Simulation summary

Calculations on an In atom (bonded to 5 O; to 4 O without the defect; 3.84 Å from the defect) at interstitial H (charge -1; as a hydroxyl; nearest metals Zn at 2.5 Å, Zn at 2.5 Å, Zn at 2.7 Å, Ga at 2.8 Å and In at 3.1 Å) in amorphous multicomponent oxide with In, Ga and Zn cations in a mole ratio of 1:1:2 with DFT-r2SCAN (remark: such values missed their lab check, which had only other elements; a learned potential made the glass; it may ionize in a larger cell; metals trap two of the electrons, and in HSE06 such forms are almost never as stable as charge +1; includes a lasting rearrangement of the glass) yield a ¹¹⁵In quadrupole coupling C_Q (eQV_zz/h) of -384 MHz and a quadrupole asymmetry parameter η of 0.51.
Calculations on the etch step *TiBr + HBr(g) → *TiBr-Br + H (on 1 O) (HBr splitting its H-Br bond; once the site has reacted with 1 HBr) on bare tetragonal SrTiO3(001), TiO2-ended (1.21 nm² cell) with RPBE//r2SCAN+rVV10 (remark: not checked against measurements; other bonds change too) yield a reaction energy from the separated reactants to the product of -1.07 eV.
With harmonic transition-state theory on RPBE//rev-vdW-DF2, we obtain for the reaction Si2Cl6* → 2 SiCl3* on Ni/Si-terminated NiSi(111) precovered with 1.9 (EtCp) per nm² (1.54 nm² cell) (remark: a lower path, on which other bonds change too, may exist; no saddle, and the path may rise further; may be too fast, as any rise to the separated fragments isn't counted) a log₁₀ of the reaction probability per gas-surface collision at 300 °C, without blocking by the layer of -24.8.
With r2SCAN + T-matrix, we obtain for Sb on the Al site (SbAl) in zinc-blende AlAs (neutral) (remark: not checked against measurements) a lowest resonant phonon-scattering frequency, sharp or broad, from the scattering phase shifts of 1.4 THz.
Calculations on the band of the symmetric C-H stretch of CH3 bonded to C (one mode per cell) at the reacting site after the step O-SiMe3* + ZnEt2 → O-ZnEt* + SiMe3Et (earlier: SiMe3(NMe2) binds at O-H and loses NMe2 as HNMe2) on Q³ α-cristobalite SiO2(101) surface (4.9 SiOH nm⁻²) (1.6 nm² cell) with rev-vdW-DF2 (remark: the product may have lower forms) yield an average bond length for the stretching mode of 1.103 Å.
With optB88-vdW//rev-vdW-DF2, we obtain for the reaction Cu(iPr-amd)* → Cu* + iPr-amd* on Al-terminated θ-CuAl2(001) precovered with 5.5 C2H5 per nm² (1.83 nm² cell, iPr-amd: N,N'-diisopropylacetamidinate) (remark: the same calculation in rev-vdW-DF2 missed its lab check on clean surfaces' barriers; the surface itself rearranges; the layer rearranges into a higher form than its reference, and a lower one may exist; an adsorbed state may be short-lived) a forward activation barrier from the adsorbed reactant of 1.10 eV.
Calculations on an O atom (bonded to 1 In and 2 Ga; 2.71 Å from the defect) at interstitial H (charge -1; as a hydroxyl; nearest metals Ga at 2.6 Å, Ga at 2.6 Å, Ga at 2.8 Å, Ga at 2.8 Å and In at 3.0 Å) in amorphous In-Ga mixed oxide with a molar In-to-Ga ratio of 1:5 with HSE06 on r2SCAN geometries (remark: such values missed their lab check; a learned potential made the glass; the structure isn't a minimum in HSE06; metals trap two of the electrons, and in HSE06 such forms are almost never as stable as charge +1; includes a lasting rearrangement of the glass) yield a C_Q(¹⁷O) of -4.76 MHz.
With PBEsol on HSE06 geometries, we obtain for Ta on the Zr site (TaZr) in monoclinic ZrO2 (charge 0, spin 1/2, about C1 symmetry, nucleus: O with 1 Ta at 2.01 Å and 2 Zr at 2.10 to 2.16 Å, 2.01 Å from the atom with the most spin) a ¹⁷O isotropic hyperfine coupling constant of 3.52 MHz, a ¹⁷O dipolar hyperfine coupling T (A∥ = a_iso + 2T) of -1.94 MHz, a ¹⁷O nuclear quadrupole coupling e²Qq/h of -1.37 MHz and a net spin within the atom's Voronoi cell of 0.023 electrons.
With harmonic transition-state theory on RPBE//rev-vdW-DF2, we obtain for the fragmentation of adsorbed SiICH3 into CH3 and SiI adspecies on Si-terminated Mo5Si3(110) a log10 of the forward rate coefficient in s⁻¹ at 200 °C of -4.2, a log10 of the forward rate coefficient in s⁻¹ at 300 °C of -1.3, a log10 of the forward rate coefficient in s⁻¹ at 400 °C of 0.8 and a common logarithm of the rate constant of the back reaction in s⁻¹ per site, at 300 °C and unit coverages of 2.2.
With DFT-r2SCAN, we obtain for a Si vacancy near the interface of a HfO2/SiO2 stack on Si(001) (7.2 Å into the Si from interface 1, the upper (001) face of Si against SiO2, at a site bonded to 4 Si) (remark: one site in one model; the defect moves or rebonds away from this site; the same calculation in HSE06 missed its lab check) a thermodynamic transition level ε(-1/-2) relative to the Si valence band maximum of 0.72 eV.
Calculations on the reaction HfH(cyclo[CCHCHCHCH])Cp(NH)Cl* → Hf(cyclo[CCHCHCHCH])Cp(NH)Cl* + H* on Hf/N-terminated HfN(100) with r2SCAN+rVV10//rev-vdW-DF2 (remark: this method puts whole depositions too far uphill) yield a reaction energy with each species adsorbed separately of 0.77 eV.
With DFT-r2SCAN, we obtain for an H atom (neighbours In at 1.75 Å (which has 4 O), In at 2.19 Å (3 O); nearest O at 2.45 and 2.54 Å) at an O vacancy holding one H (charge -1; as H on metal; the missing O was bonded to 4 In; nearest metals In at 1.6 Å, In at 2.0 Å, In at 2.3 Å, In at 2.7 Å and In at 3.8 Å) in amorphous multicomponent oxide with In, Ga and Zn cations in a mole ratio of 4:1:1 (remark: such values missed their lab check, which had only other elements; a learned potential made the glass; it may ionize in a larger cell; metals trap two of the electrons, and in HSE06 such forms are almost never as stable as charge +1) a C_Q (e²qQ/h) of ²H of 0.062 MHz and a quadrupole asymmetry parameter η of 0.17.
With r2SCAN on r2SCAN+rVV10 geometries, we obtain for the adsorbed product of the step O-H* + AlMe2(OiPr) → O-AlMe(OiPr)* + CH4 on hydroxylated α-Al2O3(0001), with 15.3 bridging OH per nm² (coverage 0.73 per nm²) (remark: the product may have lower forms) a vacuum-level shift upon adsorption (vs. the adsorbate-free surface) of 0.57 eV.
Calculations on an O vacancy near the interface of amorphous La2O3 on amorphous HfO2 (5.7 Å into the amorphous La2O3 from interface 1, at a site bonded to 4 La) with DFT-HSE06 (remark: one site in one model; a metastable level; the glass itself may hold the carrier; a lower electronic state wasn't relaxed; a nearby site is lower; a lower state of another sort isn't counted; not converged with the cell's size; this method missed its lab check; includes rebonding) yield a vertical charge transition level above the VBM of amorphous La2O3 (charge +1 → 0) of 4.81 eV, an E_relax after vertical transition (+1 → 0) of 0.73 eV, a vertical charge transition level above the VBM of amorphous La2O3 (charge 0 → +1) of 3.36 eV, an E_relax after vertical transition (0 → +1) of 0.72 eV and an offset ΔQ of the potential energy minima in the configuration coordinate diagram, +1/0 of 11.0 amu^½ Å.
Calculations on an ordered monolayer of the thiol C11H25NS (R-SH → RS* + ½ H2, R = 11-aminoundecyl) on bare Co(0001) substrate (3.81 molecules per nm², 1 per cell) with BEEF-vdW on rev-vdW-DF2 geometries (remark: not checked against measurements; uncertain by about 0.2 μB) yield a FM slab spin moment difference, coated minus uncoated of -0.5 μB per molecule.
With PBEsol on r2SCAN+rVV10 geometries, we obtain for a shorted FeCAP made of (001)-oriented Pca21 ZrO2 and (111)-oriented, titanium-terminated TiN electrodes (8 cation planes thick, rock-salt TiN strained to fit the film, abrupt single-domain model, polarization counted from cubic fluorite, with 1/2 H added for each outermost cation at its top interface, polarized toward the top interface) (remark: not checked against measurements) a normal component of the electric field within the film (negative if directed against the polarisation) of -1.5 MV/cm.